Calculated properties

InAlGa2O6 (#146) by LDA → enthalpy of mixing ΔH_mix from the R3 end members InGa3O6 and InAl3O6 2.458 meV atom⁻¹